formula, space group, functional, calculated band gap [eV]
Cs4Fe2S5, #2, HSE, 2.54
MgZrN2, #166, HSE, 2.04
LiNpBr5, #15, r2SCAN+rVV10, 1.50
ScMnIn5, #123, r²SCAN, 0.00
Bi5O7F, #2, r2SCAN+rVV10, 2.96
NaLiPbO3, #12, HSE, 2.80
AcMg2Au, #63, r²SCAN, 0.00
In2Ti6Si2O(PO4)12, #148, HSE, 4.49